Calculated properties

K3Ag2AuBi2 in C2/m by r²SCAN+rVV10 => formation energy from the elements -0.35 eV per atom
Na₂TlGa in F4̄3m by r²SCAN => formation energy from the elements -0.12 eV per atom